First-principles data

When a bilayer of boron phosphide on MoSSe (S-Mo-Se from the bottom) in AbA Ab stacking (sites lettered from the bottom, anions in capitals, strained to a common lattice) is calculated with DFT-LDA (remark: not checked against measurements), the relative stacking energy (reference: AbA Bc) is 45.60 meV per unit cell, the interlayer spacing d (between the facing atomic planes) is 3.607 Å and the electrostatic potential difference (vacuum above minus vacuum below) is 811.7 mV.